DFT results

compound  symmetry  system  method  calculated band gap [eV]  measured
HfTiO4  P-4m2  on the lattice of HfZrO4  r2SCAN  2.39  HfTiO4 (orthorhombic, Pbcn): optical gap 3.42 eV (film, annealed, indirect allowed transition, XPS Hf:Ti 0.38:0.62, optical absorption)
PbBr2  P42/mnm  -  GW (G₀W₀@PBE)  3.63  PbBr2 (Pnma): band gap 4.23 eV (from exciton spectrum)
Ag6SbAsO8  #195  -  r2SCAN  0.00  -
Ga3AlN2As2  #35  (001) biaxial strain, ε = +1%  PBEsol  0.00  -
fluorite-type HgF2  -  -  HSE06@PBE  2.98  -
Ti2N2O  #36  -  LDA+U  2.15  -
Ni2In-type MnNiGe  -  ε_[1-100] = -1.5%, uniaxial  PBE  0.00  -
Ga2AlAs3  P3m1  -  PBEsol  0.72  -